DFT results

According to PBE+U, orthorhombic GdCu6Al6 in No. 71 has an E_form of -0.35 eV per atom.
At the PBE+U level, orthorhombic HgV2P2O10 in No. 43 shows an E_form of -2.35 eV per atom.
At the PET-MAD-S 1.6 (machine-learned potential) level, monoclinic In2Sb2SeTe5 in No. 8 (remark: doubtful: it includes the strain energy of another functional's geometry) shows an E_form of -0.21 eV per atom.
At the GGA-PBE level, monoclinic Tb2Mn12B7 in No. 6 shows an E_form of -0.24 eV per atom.